Computed values

According to DFT (LDA), Si5C3Ge2 (space group Imm2) (+3% strain along the [001] axis, no transverse cell relaxation) has an electronic density of states near the Fermi level (within about 0.2 eV) of 0.154 states/eV per atom.
According to GFN1-xTB (tight binding), Al3P2As (space group Cm) (remark: without LO-TO splitting) has a highest phonon wavenumber at q = 0 (without LO–TO splitting) of 407 cm^-1.
According to DFT-PBE, wurtzite GaN (space group P63mc) has a calculated Eg of 1.74 eV. As measured, it has a band gap of 3.42 eV (wurtzite, 300 K).
At the DFT-PBE level, a freestanding sheet of TiSnS4 (+3% uniaxial strain along the shortest lattice vector) shows a CBM depth below vacuum of 6.31 eV.
At the DFT-PBEsol level, spinel magnesium scandium sulfide (-3% (001) biaxial strain) shows a strain energy Es of 9.165 meV per atom and a mean biaxial stress (tension positive) of -2.325 GPa.
According to DFT-PBEsol, Ga2AlN3 (space group P3m1) (+4.5% (0001) biaxial strain) has a lattice constant a of 3.294 Å, a lattice constant c of 7.584 Å, a crystal density of 4.858 g cm⁻³, a mean nearest-neighbour (NN) spacing of 1.936 Å, a shortest Ga nearest-neighbour distance of 1.951 Å and a longest Ga–neighbour distance in the first coordination sphere of 1.999 Å.
According to DFT-PBEsol, BaSrHfTiO6 (space group P4/nmm) has a formation enthalpy of -3.30 eV/atom.
According to DFT (LDA), ordered Si0.25Ge0.75 (space group P3m1) (+0.75% (0001) biaxial strain) has a lattice constant a of 3.950 Å, a lattice constant c of 12.84 Å, a crystal density of 4.708 g cm⁻³, a mean nearest-neighbour (NN) spacing of 2.405 Å, a shortest Ge nearest-neighbour distance of 2.373 Å and a longest Ge–neighbour distance in the first coordination sphere of 2.446 Å.
According to DFT (LDA), B12PbGe (space group P4/mmm) (remark: doubtful) has a hole eff. mass (directional harmonic avg.) of 0.402 mₑ.
According to DFT-PBEsol, strontium digallide (space group P6/mmm) has a formation enthalpy of -0.50 eV/atom.
At the MACE-MPA-0 (machine-learned potential) level, LaYNb2O8 (space group C2) (ε_[010] = -1.5%, uniaxial) shows a strain energy Es of 1.320 meV per atom and a uniaxial stress (+ tensile, − compressive) of -2.100 GPa.
At the HSE06@PBE level, zirconium germanate (space group Cmmm) shows a calculated direct gap Eg,dir of 3.227 eV.